Calculated properties

excess bromine atom in a-Ti35Si22N43, single cell, lowest-energy site, Ti neighbors at 2.62, 2.72 and 2.74 Å by r2SCAN (remark: a most stable site has a host atom moved to another place, and a lower one may have been missed; a learned potential made the glass) -> vibration frequency of the softest of the three bromine modes in a static host 106 cm-1, partial-Hessian vibrational frequency (only the Br atom displaced, middle of three modes) 128 cm-1, frequency of the highest of three localized Br vibrations with the host held fixed 169 cm-1